First-principles data

- EuAgSeF (P4/nmm): LDA+U largest atomic spin magnetic moment 6.749 μ_B
- GdPd2In intermetallic (Fm-3m), +2% biaxial strain in the (001) plane: PBEsol+DMFT max. long-lived d moment (PM state) 0.010 μ_B, maximum instantaneous local moment of a d shell 0.728 μ_B, quasiparticle mass renormalization 1.010
- K2Zn2STe2 (C2/m): r2SCAN meta-GGA D_calc 3.955 g cm⁻³, mean nearest-neighbour (NN) spacing 2.637 angstrom, lattice parameter a 13.78 angstrom, b lattice parameter 4.332 angstrom, cell parameter along the c axis 8.199 angstrom, conventional-cell β 121.6 deg
- SnPtO4 (P2/m): LAK (remark: doubtful) direction-averaged hole mass mh (harmonic mean) 1.645 m_e
- Y4AgAl3 intermetallic (Pmmm): HSE06 hybrid DFT formation energy from the elements -0.46 eV/atom
- chromium copper telluride (CrCu3Te4) (P-43m): HISS volume 26.6 Å^3/atom
- WMoPt4 intermetallic (P4/mmm), +2.4% uniaxial strain along [001]: HSE06 hybrid DFT volume 15.2 Å^3/atom
- HgZn3S2Se2 (Pm): r2SCAN meta-GGA formation energy from the elements -0.73 eV/atom